- baddeleyite-type hafnium dioxide, Cu-on-Hf substitution, charge -1, spin 1, about C1 symmetry, nucleus: O with 3 Hf at 2.11 to 2.21 Å and 1 Cu at 2.31 Å, 2.31 Å from the atom with the most spin: HSE (remark: the ground state is unsure) ¹⁷O A-tensor eigenvalue of smallest magnitude -6.24 MHz, intermediate-magnitude principal value of the ¹⁷O hyperfine tensor -6.35 MHz, ¹⁷O HFC principal value Aii (greatest in magnitude) -22.4 MHz, core spin-polarisation contribution to A_iso(¹⁷O) 4.17 MHz
- alpha-quartz silicon dioxide [P3₂21], B–Cu complex (B_Si–Cuᵢ), charge -1, spin 1/2, about C2 symmetry, nucleus: O with 1 B at 1.51 Å, 1 Si at 1.61 Å and 1 Cu at 2.07 Å, 2.07 Å from the atom with the most spin, mean of 2 alike: HSE (remark: this charge is never the stable one) ¹⁷O A-tensor eigenvalue of smallest magnitude -9.57 MHz, intermediate-magnitude principal value of the ¹⁷O hyperfine tensor -9.72 MHz, ¹⁷O HFC principal value Aii (greatest in magnitude) -16.1 MHz, core spin-polarisation contribution to A_iso(¹⁷O) 1.34 MHz